DFT results

Q: What does r2SCAN with spin–orbit coupling give for hole transport in Zn₃BeS₄ [I4̄2m]?
A: The S (900 K, doping 1e+18 cm⁻³) is 746 uV/K, the S (900 K, doping 1e+19 cm⁻³) is 548 uV/K, the S (900 K, doping 1e+20 cm⁻³) is 351 uV/K and the S (900 K, doping 1e+21 cm⁻³) is 168 uV/K.

Q: What does r2SCAN with spin–orbit coupling give for holes in Cu2HgSnSe3S [Cm] (remark: The undoped crystal's own electrons and holes change the coefficient by 10 μV/K or more up to 10¹⁹ per cm³ at 300 K, up to 10²⁰ at 600 K and up to 10²⁰ at 900 K, and the second set's often at heavier doping and lower temperature too. Those values, of which some even have their sign reversed, hang on the gap, and on giving electrons and holes the same relaxation time. r2SCAN can close a real gap. HSE06 gives these bands a gap of 0.40 eV)?
A: The S (900 K, doping 1e+18 cm⁻³) is -62 uV/K, the S (900 K, doping 1e+19 cm⁻³) is -42 uV/K, the S (900 K, doping 1e+20 cm⁻³) is 135 uV/K and the S (900 K, doping 1e+21 cm⁻³) is 151 uV/K.

Task: estimate the r2SCAN with spin–orbit coupling result for electron carriers in MgCd₄Se₅ [I4̄].
Answer: S (900 K, doping 1e+18 cm⁻³) -386 uV/K, S (900 K, doping 1e+19 cm⁻³) -200 uV/K and S (900 K, doping 1e+20 cm⁻³) -70 uV/K

Q: What does HSE06 with spin–orbit coupling give for electron carriers in tetragonal magnesium cobalt hydride?
A: The S (900 K, doping 1e+18 cm⁻³) is -660 uV/K, the S (900 K, doping 1e+19 cm⁻³) is -464 uV/K, the S (900 K, doping 1e+20 cm⁻³) is -270 uV/K and the S (900 K, doping 1e+21 cm⁻³) is -106 uV/K.

Q: What does HSE06 with spin–orbit coupling give for hole transport in C₃H₈CaNO₇P [P2₁] (remark: The holes are so heavy that they may hop rather than move in bands, which the calculation assumes)?
A: The S (900 K, doping 1e+18 cm⁻³) is 812 uV/K, the S (900 K, doping 1e+19 cm⁻³) is 614 uV/K, the S (900 K, doping 1e+20 cm⁻³) is 415 uV/K and the S (900 K, doping 1e+21 cm⁻³) is 214 uV/K.

Task: estimate the r2SCAN with spin–orbit coupling result for hole transport in Sr₃Be₂O₅ [P2₁/c].
Answer: S (900 K, doping 1e+18 cm⁻³) 838 uV/K, S (900 K, doping 1e+19 cm⁻³) 639 uV/K, S (900 K, doping 1e+20 cm⁻³) 441 uV/K and S (900 K, doping 1e+21 cm⁻³) 246 uV/K

Q: What does HSE06 with spin–orbit coupling give for hole transport in 2H-tungsten diselenide [P6₃/mmc]?
A: The S (900 K, doping 1e+18 cm⁻³) is 660 uV/K, the S (900 K, doping 1e+19 cm⁻³) is 464 uV/K, the S (900 K, doping 1e+20 cm⁻³) is 268 uV/K and the S (900 K, doping 1e+21 cm⁻³) is 92 uV/K.

Task: estimate the r2SCAN with spin–orbit coupling result for holes in InAlS3 [Cmc21].
Answer: S (900 K, doping 1e+18 cm⁻³) 811 uV/K, S (900 K, doping 1e+19 cm⁻³) 612 uV/K, S (900 K, doping 1e+20 cm⁻³) 415 uV/K and S (900 K, doping 1e+21 cm⁻³) 222 uV/K